First-principles data

Calculations on one H substituting for O in amorphous In-Ga-Zn oxide (In:Ga:Zn = 1:3:2) (total charge 0, r(H–Ga) = 1.67 Å, r(H–Zn) = 1.75 Å, r(H···O) = 2.79 Å to the nearest O) with r2SCAN (remark: a learned potential made the glass) yield a Bader charge on H of -0.45 e. Calculations on a substitutional Si atom in copper (Cu) with PBEsol (remark: this method missed its lab check) yield a change in defect formation energy at -1.5% volumetric strain under hydrostatic deformation of 14 meV, a change in defect formation energy at +1.5% volumetric strain under hydrostatic deformation of -13 meV, a formation energy relative to the unstrained crystal at -2% biaxial strain in the (111) plane of 6 meV, a formation energy relative to the unstrained crystal at +2% biaxial strain in the (111) plane of -37 meV, a ΔE$_{f}$ at -1% strain under uniaxial stress along [100] of -3 meV and a ΔE$_{f}$ at +1% strain under uniaxial stress along [100] of -6 meV. Calculations on the gas-phase reaction ZnClI → ZnI + Cl with a collision-limit estimate on r2SCAN-D4//PBE0-D3(BJ) (remark: not checked against measurements) yield an upper bound on log10(k∞/s⁻¹) at 200 °C of -29.5, an upper bound on log10(k∞/s⁻¹) at 300 °C of -21.4 and an upper bound on log10(k∞/s⁻¹) at 400 °C of -15.7. Calculations on the Si-N cleavage reaction in the SiN_x wet etch by aqueous H$_{3}$PO$_{4}$ (model cluster Si(NH$_{2}$)$_{2}$F-NHSiH$_{3}$) (6 additional explicit water molecules, 1 M etchant, associative mechanism) with LC-ωPBE-D3(BJ)/SMD//B3LYP-D4 (remark: this method missed its lab check) yield a Gibbs free energy of the reactant complex relative to the separated reactants at 25 °C of -4.7 kJ/mol, a Gibbs free energy of the first transition state (Si-O bond formation) relative to the separated reactants at 25 °C of -4.1 kJ/mol, a free-energy difference at 25 °C (first intermediate, an adduct, minus separated reactants) of -50.8 kJ/mol, a ΔG of TS2 vs. separated reactants (H transfer, 25 °C) of -44.3 kJ/mol, a ΔG(IM2) relative to isolated reactants (adduct, T = 25 °C) of -77.3 kJ/mol and a ΔG‡ for Si-O bond formation via TS3 measured from the separated reactants at 25 °C of -47.5 kJ/mol. With transition-state theory on optB88-vdW//r2SCAN+rVV10, we obtain for RuO4 adsorbed on a full inhibitor layer of acetylacetone (enol) (bound by Hacac + NH2* → C5H7O2* + NH3; 3.4 per nm²), less one molecule per cell, on amorphous Si$_{3}$N$_{4}$ with 4.3×10¹⁴ cm⁻² NH$_{2}$ and 4.3×10¹⁴ cm⁻² NH (surface cell area 1.16 nm², p = 10 Pa) (remark: not checked against measurements; one patch of a glass that a learned potential made; the slab has a lower form; with estimated vibrations) a base-10 logarithm of the equilibrium fractional coverage of the intact adsorbate at 250 °C, without reactions of -5.6. Calculations on dissociative electron attachment to gas-phase RuF2(OH) producing RuF2⁻ and OH with CCSD(T)//ωB97X-D3(BJ) (remark: not checked against measurements) yield a thermochemical reaction threshold ΔE(0 K) of 0.39 eV. Calculations on N on O's site next to Si on Hf's site in monoclinic HfO2 in P21/c (charge +3, on the O site with 3 Hf at 2.04 to 2.14 Å, atom: N with 2 O at 1.42 to 1.46 Å, 1 Si at 1.82 Å and 1 Hf at 2.55 Å, part of the defect) with r2SCAN ΔSCF (remark: such values missed their lab check) yield a N 1s binding energy minus that of nitrogen substituting for oxygen in charge state -1 of 6.92 eV, an initial-state component of the N 1s XPS chemical shift, referenced to nitrogen substituting for oxygen in the -1 charge state of 6.26 eV and a final-state contribution to the N 1s core-level shift relative to N on the O site in charge state -1 of 0.66 eV. Calculations on polar orthorhombic (Pca21) ZrO2 with Nb on 6.25% of the cation sites and N on 3.12% of the anion sites (stress-free, one quasi-random Zr30Nb2O62N2 cell) with PBEsol yield an average clamped static dielectric constant of 27.6, a κ along the long axis a (static, fixed strain) of 23.0, an ε$_{22}$^S (static) of 30.2 and a static dielectric constant parallel to the polarization axis c at constant strain of 29.7. With LAK + defect scattering theory, we obtain for Pt substituting for Ti in an off-center position in titanium disilicide (TiSi$_{2}$) in Cmcm (remark: not checked against measurements) a direction-averaged residual resistivity per atomic percent in the dilute limit of 119 μΩ cm per at.%. With scalar-relativistic r2SCAN, we obtain for a neutral Mn atom interacting with a neutral La atom in vacuum (lowest electronic state found, relative to the separated-atom limit) (remark: not checked against measurements; r2SCAN's free La atom has a configuration that isn't the lowest in CCSD(T)) an interaction potential at an internuclear distance of 1 Å of 136.2 eV, an interaction potential at an internuclear distance of 1.1 Å of 81.78 eV, an interaction potential at an internuclear distance of 1.2 Å of 49.16 eV, an interaction potential at an internuclear distance of 1.3 Å of 29.16 eV, an interaction potential at an internuclear distance of 1.4 Å of 16.75 eV and an interaction potential at an internuclear distance of 1.5 Å of 9.099 eV. With HSE06, we obtain for antisite As on the B sublattice in cubic boron arsenide (lowest-energy structure taken separately for each charge) (remark: not checked against measurements) a V$_{rel}$ (q = +1, E$_{F}$ = VBM) of 17.6 Å3, a charge-state +1 relaxation volume, Fermi level pinned to the conduction band edge of 16.5 Å3, a sensitivity of the defect formation energy to biaxial tensile strain in the (001) plane, charge state +1, electron chemical potential at the VBM of -244 meV/% and a strain sensitivity of the charged-state formation energy at the VBM, q = +1, uniaxial tensile stress along [110], signed per unit tensile strain of -120 meV/%. With transition-state theory on rev-vdW-DF2//r2SCAN+rVV10, we obtain for the reaction HfCl4 → HfCl4* (between the inhibitors) at a full inhibitor layer of pivalic acid (bound by tBuCOOH → C5H9O2* + ½ H2; 3.8 per nm²), less one molecule per cell, on clean Ru(0001) (surface cell area 1.57 nm², p = 10 Pa) (remark: not checked against measurements; from a constrained structure, not a true saddle; other bonds change too; the inhibitors move aside, over an unknown barrier; the top may be a constrained point on the way into the layer; with estimated vibrations) a log10 of the net rate per site in s⁻¹ at 150 °C, ignoring competing reactions of -4.4, a log10 of the net rate per site in s⁻¹ at 250 °C, ignoring competing reactions of -3.5 and a log10 of the net rate per site in s⁻¹ at 350 °C, ignoring competing reactions of -2.9.